First-principles data

| compound | symmetry | case | functional | remark | result |
|---|---|---|---|---|---|
| MnCo$_4$Fe | P6/mmm, no. 191 | - | LDA+SOC | doubtful | density of states within about 0.2 eV of the Fermi energy 1.321 states/eV per atom; maximum site-projected spin moment 2.450 μ_B; largest single-atom μ$_{orb}$ (magnitude) 0.049 μ_B |
| Zn$_3$Pt$_2$Nd | P6/mmm, no. 191 | - | PET-OMat-S (machine-learned potential) | - | formation enthalpy -0.72 eV atom⁻¹ |
| WInO4 | Cmmm | +2% uniaxial strain along [010] | DFT-HSE06 | - | calculated bandgap energy 0.00 eV |
| Al$_4$NP$_2$Sb | P1, no. 1 | - | PET-OMAD-S (machine-learned potential) | - | incompressibility 72 GPa |
| TiRhCoGe | R3m | +1.6% biaxial strain in the (0001) plane, other dimensions held | DFT-PBEsol | - | average distance from each atom to its closest neighbor 2.551 angstrom; shortest Co nearest-neighbour distance 2.531 angstrom; distance from cobalt to the furthest atom in its first coordination sphere 2.623 angstrom |
| Ni$_4$Ta$_3$ | I4/mmm, no. 139 | +1.6% biaxial strain in the (110) plane | EAM (force field) | doubtful: it relaxed to a cell whose proportions differ from the given one's by over 8% | volume 13.8 Å³ per atom |
| MnBiAsO5 | P-1 | - | DFT (LDA) | - | maximum site-projected spin moment 4.461 μ_B |
| 4H-Ag | P63/mmc | +2% uniaxial strain along [11-20], other dimensions held | OFR2 | - | density of states within about 0.2 eV of the Fermi energy 0.274 states/eV per atom; mean magnitude of the group velocity on the Fermi surface 13.73 10⁵ m/s; strain energy E$_s$ 2.575 meV atom⁻¹; σ (uniaxial, tension positive) 2.633 GPa |